First-principles data

crystal  space group  system  observed  functional  remark  result
NaAlO2  Ia-3d, #230  -  -  r2SCAN  -  net spin moment 0.0 Bohr magnetons per atom
Li2ZnGeSe4  I-4, #82  -  Li2ZnGeSe4 (monoclinic, Pc): density 4.193 g/cm³ (calculated from X-ray cell)  PBEsol  -  ρ 4.23 g/cm3; ΔE vs. competing phases -15 meV atom⁻¹
Sr3Fe2O5Cl2  I4/mmm  carriers: holes  -  HSE06 with spin-orbit coupling where it matters, averaged at 300 K, over all directions  without spin-orbit coupling  average effective mass of holes with the HSE06 hybrid functional 1.00 m0
BaPtO3  P6_3cm, #185  temperature: 300  -  r2SCAN  -  maximum directional lattice thermal conductivity at 300 K from the Boltzmann transport equation with r2SCAN 22.50 W/m·K; Tr(κ_L)/3 of the isotopically pure material at 300 K (BTE, r2SCAN functional) 10.14 W/m·K; four-phonon scattering fraction for heat-carrying modes at 300 K from the Boltzmann transport equation with r2SCAN 4.8 %; mean free path above which phonons carry half of the heat at 300 K (Boltzmann transport, r²SCAN) 29.8 nm; BTE-calculated LTC along the a axis at 300 K using r2SCAN 1.88 W/m·K; lattice thermal conductivity along the b axis at 300 K (BTE, r2SCAN) 1.88 W/m·K